compound & space group & case & method & remark & result & experimental value \\
\hline
TeSe$_3$O$_8$ & C2 & - & DFT-HSE06 & - & calculated band gap 3.93 eV & - \\
Sn$_2$ZnO$_3$ & Pmmn & - & DD-r2SCANH & - & calculated largest spacing between adjacent energy levels near the Fermi level 1.835 eV; calculated energy separation between the highest filled and lowest empty states 1.835 eV & - \\
barium thiosilicate & P2$_1$/m & - & DFT-PBEsol & - & average electron effective mass 0.91 m₀ & - \\
Hf$_3$Nb$_3$TiC$_7$ & Cm & neutral Nb on the Hf site (NbHf) (site 3 of 3), 42-atom cell & optB86b-vdW & - & DOS near E$_F$ (about ±0.4 eV) 0.278 states/eV per atom & - \\
L21 MnCu$_2$Al & - & - & optB86b-vdW & - & net magnetic moment μ 0.86 μB/atom & saturation moment per atom 1.02 μB (0 K) \\
K$_2$CdSnS$_4$ & I-42m & (001) slab, 6.7 Å film & r2SCAN+D3(BJ) & - & ionization potential 6.45 eV & - \\
Zr$_3$B$_4$ & Immm & neutral Zr-site vacancy (VZr) (12-fold site), 35-atom cell & r2SCAN+rVV10 & - & DOS near E$_F$ (about ±0.4 eV) 0.481 states/eV per atom & - \\
Hf$_4$TiC$_5$ & I4/m & Ta at the Ti position (TaTi), 1 in 4 & DFT-r2SCAN & - & energy of substitution -0.16 eV & - \\
ZrAu$_2$ & - & (110) surface slab, about 10 Å thick, with Cd for the outermost Au & WC & - & WF 4.23 eV & - \\
MnIr$_8$ & I4/mmm & - & DFT-PBEsol & - & unit cell dimension a 8.068 Å; lattice parameter c 3.801 Å & - \\
MgLa$_2$Pt$_3$Sn$_4$ & P-4m2 & - & r2SCAN+SOC & - & DOS near E$_F$ (about ±0.4 eV) 0.377 states/eV per atom & - \\
MnCu$_3$N & Pm-3m & - & DFT-HSE06 & - & net magnetic moment μ 1.06 μB/atom & - \\
AuAsTe & C2/m & - & DFT-r2SCAN & - & shortest interatomic distance 2.490 Å & - \\
Hf$_2$AgAuCu$_8$ & P-4m2 & - & MACE-MPA-0 (machine-learned potential) & - & V/N 14.0 A^3/atom & - \\
titanium carbide & P6$_3$/mmc & - & PBEsol+DMFT & - & calculated band gap 0.00 eV & - \\
VIrGa & - & (10-10) film, about 12 Å thick (on the ordered crystal's own axes) & DFT-HSE06 & - & WF 4.55 eV & - \\
InAl$_3$PAs$_3$ & R3m & (11-20) slab, 4.1 Å film & r2SCAN+SOC & doubtful: it includes the strain energy of another functional's geometry & specific surface energy 0.65 J m-2 & - \\
Ti$_4$Ru & R-3m & (11-20) slab, 4.4 Å film & TM & doubtful: it includes the strain energy of another functional's geometry & specific surface energy 2.40 J m-2 & - \\
Ba2CaAg2S4 & C2/m & (010) surface, 4.0 Å film & HSE12 & - & ionization potential 4.64 eV & - \\
KLi2LuSb2 & P-3m1 & Ti substituting for Lu, 1 in 4 & rMS-RPBEl & doubtful: the moment doesn't fit the electron count, so bands are partly filled on this k-mesh & total magnetic moment per cell 1.181 μ_B; maximum atom-resolved spin moment 1.259 μ_B & - \\
D022 TiAl3 & I4/mmm & Cu substituting for Al (site 1 of 2), 1 in 27 & DFT-PBEsol & - & DOS near E$_F$ (about ±0.4 eV) 0.534 states/eV per atom & - \\
LiEuPSe$_4$ & Ama2 & neutral P-site vacancy (VP), 28-atom cell, from the pure elements & DFT-PBEsol & - & E$_f$ 1.34 eV & - \\
Pd4NiCu3 & P4/mmm & Li substituting for Cu (site 2 of 3), 1 in 12 & DFT-PBEsol & - & DOS near E$_F$ (about ±0.4 eV) 0.958 states/eV per atom; spin polarization around the Fermi energy -32.69 %; total magnetic moment per cell 5.764 μ_B; maximum atom-resolved spin moment 0.869 μ_B & - \\
BaPt & P6$_3$/mmc & (11-20) slab, 7.5 Å film & DFT-HSE06 & doubtful: it includes the strain energy of another functional's geometry & specific surface energy 0.68 J m-2 & - \\